Calculated properties

α-Al2O3 [R-3c], Ga on Al's site next to N on O's site, charge +2, spin 1/2, about C1 symmetry, nucleus: Al with 5 O at 1.84 to 1.98 Å and 1 N at 1.96 Å, 1.96 Å from the atom with the most spin by HSE06 => aluminum-27 nuclear quadrupole coupling eQV_zz/h 4.38 MHz, asymmetry parameter η 0.64, net spin within the atom's Voronoi cell -0.004 electrons, l = 0 projected spin population in the atom's PAW sphere -0.002 electrons, l = 1 component of the spin population in the atom's PAW sphere -0.004 electrons
gaseous Zr(OMe)4(OMe2), name: (dimethyl ether)tetramethoxozirconium by G0W0@ωB97X-D3(BJ)//ωB97X-D3(BJ) (remark: not checked against measurements) => E_B of occupied level 19 (numbered from the HOMO, degenerate levels grouped) 23.9 eV, E_B of occupied level 20 (numbered from the HOMO, degenerate levels grouped) 29.3 eV, E_B of occupied level 21 (numbered from the HOMO, degenerate levels grouped) 32.5 eV, E_B of occupied level 22 (numbered from the HOMO, degenerate levels grouped) 36.7 eV
4H-SiC [P63mc], vanadium (V, which isn't a vacancy) on Si's site next to a vacancy of C, 4H polytype, charge 0, spin 1/2, on the hexagonal site of C and the hexagonal site of Si, about Cs symmetry, nucleus: C with 3 Si at 1.86 to 1.89 Å and 1 V at 2.05 Å, 2.05 Å from the atom with the most spin, mean of 2 alike by HSE06 => A(¹³C) principal value (smallest in magnitude) -23.1 MHz, ¹³C hyperfine tensor eigenvalue with the second-largest absolute value -24.0 MHz, ¹³C hyperfine tensor eigenvalue with the largest absolute value -25.1 MHz, core polarisation term of the ¹³C isotropic HFCC 3.95 MHz
Cu(CH3N(CH3)CH2C(CH3)O)(dmap) adsorbed on Al/Cu-terminated θ-CuAl2(101), dmap: 1-dimethylamino-2-propoxide by rev-vdW-DF2 (remark: a bond is so stretched that an adsorbate may be little more than its pieces) => shortest adsorbate-to-substrate Cu–Al bond distance 2.48 Å, shortest copper-copper bond from adsorbate to surface 2.51 Å, shortest adsorbate-to-substrate O–Al bond distance 1.84 Å, shortest adsorbate-to-substrate C–Al bond distance 2.07 Å, shortest adsorbate-to-substrate O–Cu bond distance 2.21 Å, length of the longest C-C bond within the adsorbed species 1.53 Å